DFT results

Calculations on AlCoMn2 (F-43m) (+1.5% (110) biaxial strain) with DFT-HSE06 yield a maximum local spin moment of 3.751 μB.
Calculations on Ge4MnRh2 (P4/mmm) with BEEF-vdW yield a mean atomic volume of 15.4 Å³/atom.
Calculations on HfO6PbSr2 (R3) with CAM-B3LYP yield a computed min. direct gap of 7.239 eV.
With HSE06+D3, we obtain for Br6CaSr2 (C2/m) (uniaxial strain ε = +1.5% along [001]) a mean atomic volume of 34.9 Å³/atom.
With DFT-r2SCAN, we obtain for LuSeO3F (P-1) (-0.5% biaxial strain in the (001) plane) a reciprocal of the direction-averaged inverse hole effective mass of 1.996 mₑ, an E_strain of 0.688 meV atom⁻¹ and an avg. in-plane stress (+ = tension) of -0.718 GPa.
Calculations on Al2Fe3Ge (P-3m1) with DFT (LDA) yield a lowest zone-center optical phonon frequency (negative if imaginary) of 188.3 cm^-1.
Calculations on BaSrZn6In (P-3m1) (P-3m1 order with 100% unlike pairs) with DFT-HSE06 yield a computed energy band gap of 0.00 eV.
Calculations on K2MgPbI6 (Fm-3m) with DFT-PBEsol (remark: doubtful) yield a reciprocal of the direction-averaged inverse hole effective mass of 0.838 mₑ.
With PET-OMat-S (machine-learned potential), we obtain for Ru3Te2 (R32) a mean atomic volume of 19.9 Å³/atom.
Calculations on PtNi4 (I4/m) (+1.6% biaxial strain in the (001) plane) with DFT (LDA) yield a total magnetic moment per atom of 0.56 Bohr magnetons per atom.
With HSE06+D3(BJ), we obtain for HfV2SnS8 (P2/m) (no spin) an average DOS within approximately ±0.4 eV of the Fermi level of 0.369 states/eV per atom and a total energy referenced to the ferromagnetically initialised calculation of 683.6 meV per V atom.
Calculations on C8H10N2O3 (Cc) (2 GPa) with r2SCAN+D3(BJ) (remark: without LO-TO splitting) yield a highest phonon wavenumber at q = 0 (without LO–TO splitting) of 3300 cm^-1.